First-principles data

r2SCAN+rVV10 gives the etch step (*O)2Si(OH)2 + H2O(g) → (*O)Si(OH)3 + *OH (H2O breaking the Si-O back bond, with a neighbouring group of the surface as the proton's relay; once the site has reacted with 1 H2O) on a-SiO₂ surface with OH coverage of 4.1 nm⁻² (at the Si atom initially coordinated to four O atoms at 1.61, 1.63, 1.63 and 1.63 Å, breaking the 1.63 Å bond, 1.45 nm² supercell) (remark: one patch of a glass that a learned potential made; one site of one small amorphous model; the surface is metastable, as it has a lower form; charges from the smooth valence density) a Bader charge of the reacting Si atom at the transition state of 3.24 e.